First-principles data

When the reaction Al(N(CH3)2)2(EtCp)* → Al(N(CH3)2)2* + (EtCp)* on Al/Ir-terminated IrAl(110) is calculated with harmonic transition-state theory on optB88-vdW//rev-vdW-DF2 (remark: the same calculation in rev-vdW-DF2 missed its lab check on barriers), the log10(kf/s⁻¹) at 200 °C is 7.5, the log10(kf/s⁻¹) at 300 °C is 8.6, the log10(kf/s⁻¹) at 400 °C is 9.4, the log10 of the reverse rate constant in s⁻¹ at 300 °C, per site at unit coverages is 1.5 and the log10 of the reactive uptake coefficient per gas-surface collision at T = 300 °C is 0.0.
We ran HSE on interstitial O near the interface of amorphous SiO2 on amorphous InGaZnO4 (1.1 Å into the amorphous InGaZnO4 from interface 2, bonded to 3 In at charge +2, bonded to 1 Ga + 2 Zn at charge -2) (remark: one site in one model; the defect moves or rebonds away from this site; this method missed its lab check; includes rebonding) and found that its unrelaxed trap level (+1 → 0, initial-state geometry) above the valence band top of amorphous InGaZnO4 is 3.13 eV, its lattice relaxation energy following the vertical +1 → 0 transition is 1.95 eV and its ΔQ (+1/0) is 5.4 amu^½ Å.
When SiMe3Cl adsorbed on bare rutile SnO2(110) (coverage 0.78 per nm², intact) is calculated with r2SCAN+rVV10 (remark: at best metastable, as a reacted form is lower in r2SCAN+rVV10), the net charge of the adsorbed species by Bader partitioning is 0.14 e and the vacuum level shift ΔE_vac due to adsorption is -1.24 eV.
We ran binary-encounter-Bethe (BEB) theory on Hartree-Fock orbitals with an ωB97M-V threshold on gaseous InMe2(NSi2H6) (name: (disilylamido)dimethylindium) (remark: not checked against measurements) and found that its Maxwellian EII rate coefficient at kT_e = 2 eV is 5e-16 m³/s, its Maxwellian EII rate coefficient at kT_e = 3 eV is 4.1e-15 m³/s, its Maxwellian EII rate coefficient at kT_e = 5 eV is 2.7e-14 m³/s and its Maxwellian EII rate coefficient at kT_e = 10 eV is 1.4e-13 m³/s.
When the reaction Si2Cl6(g) → Si2Cl5* + Cl* (dissociative adsorption) at the two atoms of one dimer (bare Si and bare Si) on otherwise H-terminated Si(001)-(2×1) (lateral cell size 2.36 nm²) is calculated with transition-state theory on HSE06-D3(BJ)//r2SCAN+rVV10 (remark: r2SCAN+rVV10 missed its lab check on barriers), the log10 of the number of barrier crossings per second per free site from the gas at 1 Torr and 400 °C is 3.2, the log10 of the number of barrier crossings per second per free site from the gas at 1 Torr and 600 °C is 2.5, the log10 of the number of barrier crossings per second per free site from the gas at 1 Torr and 800 °C is 2.1, the log10 of the number of barrier crossings per second per free site from the gas at 1 Torr and 1000 °C is 1.8, the log10 k for the surface reaction of the adsorbed reactant (k in s⁻¹, 400 °C) is 10.4 and the log10 k for the surface reaction of the adsorbed reactant (k in s⁻¹, 600 °C) is 10.8.
When the product complex of the gas-phase reaction WF6 + Si(OH)2(OSiH3)2 → W(OSi(OH)(OSiH3)2)F5 + HF (singlet; second reactant: a molecular model of a geminal silanol; surface modeled: silica) is calculated with ωB97X-D3(BJ), the W–F distance (bond broken in the reaction) is 4.09 angstrom, the W–F Mayer BO (bond cleaved in the reaction) is 0.00, the H–O distance (bond broken in the reaction) is 3.16 angstrom, the H–O Mayer BO (bond cleaved in the reaction) is 0.00, the W-O bond distance (bond that forms during the reaction) is 1.81 angstrom and the Mayer bond index of the W-O bond that the reaction creates is 1.34.
When a C atom (in C5HF6O2; bonded to O and 2 C; one of 2 alike) of reacted hexafluoroacetylacetone (enol) (split into C5HF6O2 (on Ga) and H (on O)) on a-InGaZnO4 (6.9 OH/nm²) (adsorbed at an areal density of 0.86/nm²) is calculated with r2SCAN ΔSCF on r2SCAN+rVV10 geometries (remark: not checked against measurements; one small patch, and a learned potential made the glass; the surface is metastable, as it has a lower form; other products may be lower), the initial-state part of the C 1s shift (relative to C bonded to O and 2 C in gaseous Hhfac, 1.23, 1.43 and 1.54 Å from its heavy neighbours) is -0.34 eV.
We ran r2SCAN+rVV10 on ferroelectric orthorhombic (Pca2_1) Hf0.5Zr0.5O2(001) sandwiched between TaN(110) electrodes under short-circuit conditions (8 cation layers, ordered alloy, rock-salt TaN strained to match the film, abrupt interfaces, single domain, polarization referenced to cubic fluorite) (remark: not checked against measurements) and found that its normalized out-of-plane polarization P/P_bulk in the middle of the film is 86 %.
We ran PBE0-D3(BJ)//ωB97X-D3(BJ) on the gas-phase dissociation GaMe2(acac) → GaMe(acac) + CH3 (acac: acetylacetonato) (remark: not checked against measurements) and found that its BDE at 0 K is 3.27 eV.
We ran HSE on an O vacancy with added Cl near the interface of orthorhombic Hf0.5Zr0.5O2(100) on amorphous SiO2 (0.7 Å into the orthorhombic Hf0.5Zr0.5O2 from interface 1) (remark: one site in one model; shallow levels aren't counted) and found that its favoured charge state with the Fermi level at the valence band edge of orthorhombic Hf0.5Zr0.5O2 is 1 e and its stable charge state (EF at CBM of orthorhombic Hf0.5Zr0.5O2) is -1 e.
When a C atom (in C2H7OSi; bonded to 3 H and Si; one of 2 alike) of reacted SiMe3(OH) (split into C2H7OSi (on Al and O) and CH3 (on Al)) on clean α-Al2O3(0001) (adsorbed at an areal density of 0.73/nm²) is calculated with r2SCAN on r2SCAN+rVV10 geometries (remark: other products may be lower), the ground-state q_Bader(C) is -0.78 e, the q_Bader(C) with the core hole (hole charge included) is -1.43 e, the change in adsorbate Bader electron population from the ground state to the core-hole state (overestimates electron transfer) is 0.10 and the highest minus lowest initial-state C 1s core-level shift (CLS) among like atoms is 0.11 eV.
When Y-doped wurtzite Al0.75Sc0.25N with Y on 16.7% of cation sites ((0001)-oriented film at +2% biaxial strain, single Al28Sc12Y8N48 special quasirandom structure) is calculated with r2SCAN+rVV10 (remark: not checked against measurements), the unit-cell parameter a is 3.419 angstrom and the unit-cell dimension along the c axis is 4.921 angstrom.
We ran rev-vdW-DF2 on the reaction Al(N(CH3)2)(CH3)* → Al(CH3)* + N(CH3)2* on Mo(321) and found that its aluminum-nitrogen distance in the activated complex (bond being broken) is 2.33 angstrom, its absolute value of the transition-state imaginary frequency, frozen slab is 125 cm^-1, its Q_ads^TS (Bader, net) is 0.03 e and its zero-point energy correction to the forward activation energy is -0.01 eV.
We ran ωB97M-V//ωB97X-D3(BJ) on the gas-phase dissociative ionization e⁻ + HNMe2 → NMe2 + H⁺ + 2 e⁻ (parent molecule: dimethylamine) and found that its thermochemical threshold at 0 K is 17.37 eV.
We ran r2SCAN + a Boltzmann size-effect model on B19 AuCd (Pmma) ((010) top surface, current in that plane and perpendicular to [100], single crystal with fully diffuse surfaces) (remark: not checked against measurements; its bulk resistivity comes from a calculation that missed its lab check) and found that its electrical resistivity at T = 295 K for a square cross-section interconnect line with 5 nm width is 30.3 μΩ-cm, its electrical resistivity at T = 295 K for a square cross-section interconnect line with 10 nm width is 18.9 μΩ-cm and its electrical resistivity at T = 295 K for a square cross-section interconnect line with 20 nm width is 13.2 μΩ-cm.
When the second transition state in the aqueous cleavage of the Si-Si bond of Si(SiH3)2(OH)-SiH3 (a cluster model of silicon) by NH3 (3 further explicit waters, etchant at 1 mol/L, direct path with no adduct; at this point: H transfer) is calculated with B3LYP-D4/C-PCM, the length of the Si–Si bond to the leaving group is 3.951 angstrom and the magnitude of the imaginary wavenumber is 1008 cm^-1.
We ran transition-state theory on ωB97M-V//r2SCAN+rVV10 on the reaction Ru(tmm)(CO)3 → Ru(tmm)(CO)2* + CO (Ru(tmm)(CO)3 = tricarbonyl(trimethylenemethane)ruthenium) on dried a-SiO2 substrate with strained Si exposed at the surface and free OH at 1.4 groups/nm² (A = 1.45 nm², P = 10 Pa) (remark: r2SCAN+rVV10 missed its lab check on sticking probabilities; a lower path may exist; one patch of a glass that a learned potential made; the slab has a lower form; with estimated vibrations) and found that its log10[k(250 °C)/s⁻¹] for the adsorbed precursor state reacting is -3.5.
We ran r2SCAN+rVV10//rev-vdW-DF2 on the decomposition of adsorbed CH3C(CH)CH to adsorbed CH3C(C)CH and adsorbed H on the nitrogen-terminated (10-11) face of ε-TaN (remark: not checked against measurements) and found that its reaction energy with each species adsorbed separately is -0.05 eV.
We ran ωB97M-V//ωB97X-D3(BJ) on gaseous TaI2 (name: tantalum diiodide) (remark: a ground state's spin is unsure) and found that its contribution of tantalum 5d atomic orbitals to the molecular orbital that loses an electron on vertical ionization is 97 % and its RMS radius of the orbital vacated by vertical ionization is 1.3 angstrom.
We ran RPBE on r2SCAN+rVV10 geometries on one Cr atom on suspended single-layer 1T-SnS2 with a closest-spaced pair of V_S, one per face (remark: the same calculation in r2SCAN+rVV10 missed its lab check) and found that its −ΔE_ads at the most stable site, relative to the free atom is 4.36 eV, its transition-state energy for penetration relative to the free atom is -1.46 eV, its energy at the most stable site relative to an adatom on the pristine sheet is -1.44 eV and its energy change from an adatom on the pristine sheet to the transition state for crossing the sheet is 1.46 eV.
We ran scalar-relativistic ωB97M-V on the isolated neutral N–Hg diatomic system (head-on approach along the lowest potential curve found, at the stated c.m. energy) (remark: not checked against measurements) and found that its distance of closest approach r0 at E = 1 eV is 1.884 angstrom, its distance of closest approach r0 at E = 3 eV is 1.637 angstrom, its distance of closest approach r0 at E = 10 eV is 1.379 angstrom, its distance of closest approach r0 at E = 30 eV is 1.152 angstrom, its distance of closest approach r0 at E = 100 eV is 0.900 angstrom and its distance of closest approach r0 at E = 300 eV is 0.687 angstrom.
When S substituting for Si at the coincidence interface of C54 TiSi2(001) with Ru(0001) (1 solute atom per 0.79 nm², 1:3 surface cell match, 29.9° rotation, Ru strained by 2% and 1.4%, a < b < c setting) is calculated with r²SCAN (remark: not checked against measurements; an idealized interface, with no sites tried inside the Ru), the segregation energy at the most stable site, relative to a substitutional site in bulk TiSi2 (negative = favorable segregation) is -0.19 eV.
We ran optB88-vdW//r2SCAN+rVV10 on an inhibitor layer of (dimethylamino)trimethylsilane (bound by SiMe3(NMe2) → SiC3H9* + C2H6N*) on clean amorphous HfO2 (slab cell with a surface area of 1.19 nm²) (remark: r2SCAN+rVV10 missed its lab check on layers' densities and losses; one more molecule would fit; one patch of a glass that a learned potential made; sensitive to the site) and found that its full-layer coverage, until sites run out or further molecules gain over 0.8 eV less than the first is 1.7 molecules per nm².
We ran RPBE on rescaled PBEsol geometries on the (5 -1 1) surface of TiN (Fm-3m) (unreconstructed, vicinal to (100), second lowest-energy edge termination in PBEsol at midway chemical potentials, whose least coordinated atom is Ti with 3 neighbours, with 0.5 fewer N atoms per period than the crystal and its terraces would have) (remark: not checked against measurements) and found that its surface energy σ (chemical potentials midway between the pure elements' limits) is 1.81 J m-2.